DFT results

crystal, symmetry, case, functional, volume [A^3/atom]
B2NP, P-4m2, -1.5% biaxial strain in the (001) plane, PET-MAD-S 1.6+D3(BJ) (machine-learned potential), 8.3